Crystal  System  Theory  Remark  ²⁷Al nuclear quadrupole coupling constant (NQCC) [MHz]
wurtzite AlN  vacancy-Zr pair (Va_{Al}–Zr_{Al}), charge +1, spin 3/2, about Cs symmetry, nucleus: Al with 4 N at 1.87 to 1.88 Å, 1.87 Å from the atom with the most spin, mean of 2 alike  DD-PBE0 on HSE06 geometries  the ground state is unsure; the sign means little, as η is near 1  -2.44